At the r2SCAN level, monoclinic La2ZnAl2 (C2/m) shows a shear modulus of 30.3 GPa, a Young's modulus of 76.3 GPa, a Poisson ratio of 0.26, a density of 5.15 g/cm³, a hydrostatic bulk modulus of 52.3 GPa and a universal anisotropy index of 0.95.
According to r2SCAN, cubic Mg3W2Al18 (Fd-3m) has a formation energy of -0.1 eV per atom.